Calculated properties

rhombohedral tungsten dinitride (WN2) (space group R-3m, No. 166) by r²SCAN → calculated Eg 0.00 eV
PdPt3In4 (space group Im-3m), -0.75% uniaxial strain along [110] by r²SCAN → calculated Eg 0.00 eV